First-principles data

At the PET-OMat-S (machine-learned potential) level, Al₃As₃Mn₆Ta (P-6m2, No. 187) shows an elastic constant C44 of 78.36 GPa, a Poisson's ratio (Hill average) of 0.207, a longitudinal speed of sound in a polycrystal of 5.800 km/s, a transverse speed of sound in a polycrystal of 3.524 km/s and an elastic Debye temperature of 480.9 K.